Calculations on Al(Me-amd)I2/NiAl(110) (Al/Ni termination) (Me-amd: N,N'-dimethylacetamidinate) with optB88-vdW//rev-vdW-DF2 (remark: the same calculation in rev-vdW-DF2 missed its lab check; some starts fell apart, so it may be short-lived) yield an energy of adsorption (negative = exothermic) of -1.83 eV and a formation energy relative to Al(s), CH$_4$(g), NH$_3$(g), HI(g) and H$_2$(g) of -0.96 eV.
With transition-state theory on rev-vdW-DF2//r2SCAN+rVV10, we obtain for the reaction [C6H6N]* + Hf(NMe2)4 → NMe2* + [C6H6N]Hf(NMe2)3 (Hf(NMe2)4 = tetrakis(dimethylamido)hafnium) at a full inhibitor layer of aniline (bound by aniline + OH* → C6H6N* + H2O; 4.3 per nm²), less one molecule per cell, on non-crystalline InGaZnO$_4$ with 6.9 surface OH groups per square nanometer (1.16 nm² cell, gas at 10 Pa) (remark: not checked against measurements; may be too low, as electrons probably enter the slab's coarsely sampled conduction band; one patch of a glass that a learned potential made; the slab has a lower form; with estimated vibrations) a log10 of the net rate per site in s⁻¹ at 150 °C, ignoring competing reactions of -29.5, a log10 of the net rate per site in s⁻¹ at 250 °C, ignoring competing reactions of -25.1 and a log10 of the net rate per site in s⁻¹ at 350 °C, ignoring competing reactions of -22.0.
Calculations on SF$_4$ on the bare rhodium (111) surface (coverage 1.01 per nm², intact) with rev-vdW-DF2 yield a shortest bond from adsorbate S to surface Rh of 2.35 Å.
Calculations on the aqueous cleavage of the Sn-O bond of Sn(CH3)(OH)2-OSn(OH)2CH3 (a cluster model of a tin-oxo resist) by acid hydrolysis with H3O⁺ (3 further explicit waters, etchant at 1 mol/L, hydrolysis) with r2SCAN-D4/SMD//B3LYP-D4 (remark: this method missed its lab check; no saddle was found, so a constrained structure stands in for it; includes the metal's uptake of water; the metal may hold too few waters; forms with a further bridge, which can be much lower, were left out) yield a free energy barrier to Sn–O bond breaking measured from the isolated reactants at 25 °C of -17.9 kJ mol⁻¹.
With r2SCAN, we obtain for an Na atom dissolved interstitially in amorphous CaMgSi$_2$O$_6$ (Fermi level at mid-gap) (remark: not checked against measurements; a learned potential made the glass) a thermodynamically stable charge state of 1 e.
With PBEsol, we obtain for the band of the bend of OH bonded to In and Si (one mode per cell) at the reacting site after the step O-H* + InMe3 → O-InMe2* + CH4 on α-cristobalite SiO2(101) with 4.9 single silanols per nm² (1.6 nm² cell) (remark: not checked against measurements; the product may have lower forms; rough, from few k-points) an in-plane infrared intensity I$_x$ + I$_y$ per cell of 55 km/mol.
Calculations on an O atom (bonded to 3 In and 1 Zn; 2.93 Å from the defect) at an O vacancy holding one H (charge +1; as H on metal; the missing O was bonded to 2 In and 1 Ga; nearest metals Ga at 1.6 Å, In at 2.2 Å, In at 2.6 Å, In at 3.2 Å and In at 3.6 Å) in amorphous In-Ga-Zn oxide (In:Ga:Zn = 3:1:1) with r2SCAN (remark: not checked against measurements; a learned potential made the glass; without the cell's charged background, about 0.2 eV higher per unit of positive charge; with the core hole its sign may differ) yield an initial-state oxygen 1s core-electron binding energy minus its mean value in the film without defects of -0.26 eV and an initial-state ΔBE(O 1s) vs. the same atom without the defect of 0.14 eV.
Calculations on cyclo[C(CH$_2$CH$_3$)(O)CCHCHCHCH]* + O* → cyclo[C(CH$_2$CH$_3$)(O)CCCHCHCH]* + OH* on Mo(321) with rev-vdW-DF2 (remark: not checked against measurements) yield a reaction energy E$_{rxn}$, non-interacting separate adsorbates of 0.05 eV.
Calculations on Al_3 cluster on the clean Ta-terminated θ-TaN(0001) surface (lowest form found, unreacted with the surface) with PBEsol (remark: the same calculation in r2SCAN+rVV10 missed its lab check) yield a cluster binding energy per atom vs. separated adatoms on the surface (positive = bound) of 0.40 eV, a dissociation energy for loss of one atom as an isolated adatom of 0.88 eV, a ΔE per atom relative to bulk metal of -0.67 eV and an average energy per atom needed to remove all atoms of the cluster from the surface to vacuum as free atoms of 4.48 eV.
Calculations on *SiF$_3$I → *SiF$_2$I + *F on TaSi$_2$(10$\bar{1}$2) (Si-terminated) with harmonic transition-state theory on r2SCAN+rVV10//rev-vdW-DF2 (remark: the same calculation in rev-vdW-DF2 missed its lab check on barriers; a lower path, on which other bonds change too, may exist) yield a 200 °C forward rate constant, log10(k/s⁻¹) of 3.6, a 300 °C forward rate constant, log10(k/s⁻¹) of 5.1, a 400 °C forward rate constant, log10(k/s⁻¹) of 6.2, a log10 of the reverse rate constant in s⁻¹ at 300 °C, per site at unit coverages of 0.5 and a log10 of the reaction probability per gas-surface collision at 300 °C of -8.2.
With r2SCAN+rVV10//rev-vdW-DF2, we obtain for the surface reaction Al(N(CH$_3$)$_2$)2(acac)(ads) → Al(N(CH$_3$)$_2$)(acac)(ads) + N(CH$_3$)$_2$(ads) on Al/Rh-terminated RhAl(110) (acac: acetylacetonate) (remark: the same calculation in rev-vdW-DF2 missed its lab check) a reaction barrier measured from the adsorbed reactant of 0.54 eV and an E$_{TS}$ relative to the gas-phase reactant of -2.15 eV.
Calculations on MoCl$_4$* + SiH$_3$* -> MoCl$_3$* + SiH$_3$Cl* on Si-terminated tetragonal MoSi$_2$ (112) with r2SCAN+rVV10//rev-vdW-DF2 (remark: the same calculation in rev-vdW-DF2 missed its lab check; further bonds break past the saddle) yield an activation energy relative to the separately adsorbed reactants of 0.68 eV.
Calculations on a free-standing (010) slab of monoclinic (P21/c) HfO$_2$ with 6 cation layers (with 3 H2O taken up on each face per 26 Å² cell) with HSE06 on r2SCAN+rVV10 geometries (remark: the same calculation in r2SCAN+rVV10 missed its lab check) yield a surface energy σ (mean of both faces, relative to the crystal and free H2O at 0 K) of -0.42 J/m^2 and a ΔE$_{ads}$ per H$_2$O vs. the bare slab (exothermic if negative) of -1.014 eV.
With HSE06 on r2SCAN geometries, we obtain for an O atom (bonded to 2 In and 1 Ga; 2.72 Å from the defect) at an O vacancy (charge 0; the missing O was bonded to 2 In and 1 Ga; nearest metals Ga at 1.5 Å, In at 1.7 Å, In at 2.7 Å, Ga at 3.1 Å and Ga at 3.2 Å) in amorphous In-Ga-O with In:Ga = 1:1 (remark: such values missed their lab check; a learned potential made the glass; the sign means little, as η is near 1) a ¹⁷O quadrupolar coupling constant C_Q of -5.12 MHz.
With r2SCAN+rVV10, we obtain for the reaction Ru(dmbd)(CO)3 → C9H9O3Ru* + H* (dissociative adsorption; dmbd = 2,3-dimethylbutadiene) on (2×2)-O/Ru(0001) with 1/4 ML of O at hcp sites (1.01 nm² cell) a TS bond length of the H–C bond that is cleaved of 1.60 Å and a lower-bound estimate of the transition structure's imaginary frequency of 859 cm-1.
With transition-state theory on optB88-vdW//r2SCAN+rVV10, we obtain for MoCl5 adsorbed on native cobalt oxide, modelled as wurtzite CoO(0001) with 5.7 bridging OH/nm² (1.40 nm² cell, gas at 10 Pa) (remark: not checked against measurements; includes a rearrangement of the surface; this method nearly closes the oxide's gap) a common logarithm of the fraction of sites occupied by the intact molecule at equilibrium at 250 °C, disregarding reactions of 0.0.